According to DFT-PBEsol, monoclinic ordered Mg<sub>0.125</sub>Zn<sub>0.875</sub>Te [Pm] (+2.4% strain along the [100] axis, no transverse cell relaxation) has a hole effective mass m<sub>h</sub>* harmonically averaged over directions of 0.228 m_0, an energy relative to the unstrained structure of 3.625 meV atom⁻¹ and a tension-positive uniaxial stress of 1.777 GPa.
According to DFT-PBE, monoclinic HfZrGe<sub>2</sub>O<sub>8</sub> [P2] (remark: doubtful) has a hole effective mass m<sub>h</sub>* harmonically averaged over directions of 2.551 m_0.
At the rVV10 level, orthorhombic ordered Ta<sub>0.5</sub>Nb<sub>0.5</sub>N [Imm2] shows a hole effective mass m<sub>h</sub>* harmonically averaged over directions of 0.186 m_0.
According to DFT (LDA), rock-salt CsF [Fm-3m] has a hole effective mass m<sub>h</sub>* harmonically averaged over directions of 1.558 m_0.
According to DFT-r2SCAN, trigonal Ag<sub>2</sub>CeAs<sub>2</sub> [P-3m1] has a hole effective mass m<sub>h</sub>* harmonically averaged over directions of 0.876 m_0.
At the DFT-PBEsol level, β-Mg2P2O7 [C2/m] (-0.8% biaxial strain in the (001) plane) (remark: doubtful) shows a hole effective mass m<sub>h</sub>* harmonically averaged over directions of 2.181 m_0.
According to DFT-PBE, monoclinic Ga<sub>2</sub>S<sub>3</sub> [Cc] (at the lattice parameters of Ga<sub>2</sub>Se<sub>3</sub>) (remark: doubtful) has a hole effective mass m<sub>h</sub>* harmonically averaged over directions of 0.977 m_0.
According to DFT-PBE, trigonal ordered Mo<sub>0.5</sub>W<sub>0.5</sub>Se<sub>2</sub> [P-3m1] (+2.4% strain along the [11-20] axis, no transverse cell relaxation) has a hole effective mass m<sub>h</sub>* harmonically averaged over directions of 0.871 m_0.